DFT results

[r²SCAN with HSE06's shift] amorphous Hf₀.₅₈Sc₀.₃Al₀.₁₂O₀.₈₄N₀.₆₃ (remark: a learned potential made the glass): calculated Tauc gap energy ET = 3.43 eV, n (λ = 633 nm) = 2.362
[r²SCAN with HSE06's shift] amorphous (HfO₂)₀.₅₀₉(Al₂O₃)₀.₁₈₃(SiO₂)₀.₃₀₈ (remark: a learned potential made the glass): calculated Tauc gap energy ET = 5.83 eV, n (λ = 633 nm) = 1.808